Simulation summary

We ran transition-state theory on optB88-vdW//r²SCAN+rVV10 on tetraisopropoxohafnium adsorbed on a full inhibitor layer of (dimethylamino)trimethylsilane (bound by SiMe3(NMe2) + H* → SiC3H9* + C2H7N; 2.5 per nm²) on amorphous HfO2 with 6.7 OH per nm² (1.19 nm² cell) (remark: not checked against measurements; crowded by its periodic images; one patch of a glass that a learned potential made; with estimated vibrations) and found that its Arrhenius activation energy for molecular desorption (250 °C) is 1.34 eV, its base-10 logarithm of the rate constant for desorption of the intact molecule in s⁻¹ at 150 °C is 3.9, its base-10 logarithm of the rate constant for desorption of the intact molecule in s⁻¹ at 250 °C is 6.9 and its base-10 logarithm of the rate constant for desorption of the intact molecule in s⁻¹ at 350 °C is 9.0.
We ran rev-vdW-DF2//r²SCAN+rVV10 on the reaction [C4H3S]* + Mo(CO)6 → [C4H3S]Mo(CO)5* + CO at a full inhibitor layer of thiophene (bound by thiophene → C4H3S* + ½ H2; 3.9 per nm²) on bare TiN(100) (1.78 nm² cell) (remark: not checked against measurements; its electronic state is in doubt) and found that its reaction barrier from the adsorbed state is 1.24 eV.